Task: estimate the PBEsol result for Sc<sub>3</sub>AlO<sub>6</sub> in R3, #146.
Answer: bulk elastic modulus 194 GPa

Task: estimate the PBEsol result for ScInSi<sub>2</sub>O<sub>7</sub> in C2, #5.
Answer: bulk elastic modulus 164 GPa

Q: What does PET-OMat-S (machine-learned potential) give for Zn<sub>5</sub>CdW<sub>2</sub>N<sub>8</sub> in P1, #1?
A: The bulk elastic modulus is 131 GPa.

Q: What does PBEsol give for In5NP3As in Imm2?
A: The bulk elastic modulus is 73 GPa.

Task: estimate the PET-OMat-S (machine-learned potential) result for PdNiSi<sub>2</sub> in Pmmn, #59.
Answer: bulk elastic modulus 159 GPa

Task: estimate the PBEsol result for NaLiTa<sub>2</sub>O<sub>6</sub> in R3, #146.
Answer: bulk elastic modulus 121 GPa

Task: estimate the PET-OMat-S+D3(BJ) (machine-learned potential) result for In<sub>2</sub>GaAl<sub>3</sub>P<sub>6</sub> in Cm, #8.
Answer: bulk elastic modulus 78 GPa

Q: What does PBEsol give for MgScGaO4 in R3m?
A: The bulk elastic modulus is 168 GPa.

Q: What does PET-OMat-S (machine-learned potential) give for Y2Sc2AlInN6 in Cm?
A: The bulk elastic modulus is 150 GPa.

Task: estimate the PET-OMat-S (machine-learned potential) result for BeTiNi<sub>2</sub> in P4/mmm, #123.
Answer: bulk elastic modulus 163 GPa

Task: estimate the MACE-MPA-0 (machine-learned potential) result for IrCoGe2 in P21.
Answer: bulk elastic modulus 123 GPa

Q: What does MACE-MPA-0 (machine-learned potential) give for ZrSn3S8 in R-3m?
A: The bulk elastic modulus is 37 GPa.

Task: estimate the MACE-MPA-0 (machine-learned potential) result for TaVN<sub>2</sub> in Imm2, #44.
Answer: bulk elastic modulus 315 GPa

Q: What does PET-OMat-S (machine-learned potential) give for Bi3Fe2NiS8 in R3m?
A: The bulk elastic modulus is 57 GPa.

Q: What does MACE-MPA-0 (machine-learned potential) give for Mg5HgSTe2Se3 in Cm?
A: The bulk elastic modulus is 41 GPa.

Q: What does PET-OMat-S (machine-learned potential) give for YSc<sub>2</sub>N<sub>3</sub> in Pmmm, #47?
A: The bulk elastic modulus is 175 GPa.